First-principles data

InGaAlP3 (Cm) | revPBE (remark: doubtful: it includes the strain energy of another functional's geometry) | heat of formation -0.4 eV atom⁻¹
Al5InP3As3 (Cm) | r2SCAN | heat of formation -0.6 eV atom⁻¹